Q: What does DFT-r2SCAN give for Pd2AgZn (P4/mmm) (spin-orbit: if heavy)?
A: The r2SCAN square-wire resistivity ρ (w = 8 nm, T = 300 K, any SOC correction included) is 20.0 μΩ-cm.

Task: estimate the DFT-r2SCAN result for LiAg2Zn (Fm-3m) (spin-orbit: if heavy).
Answer: r2SCAN square-wire resistivity ρ (w = 8 nm, T = 300 K, any SOC correction included) 15.6 μΩ-cm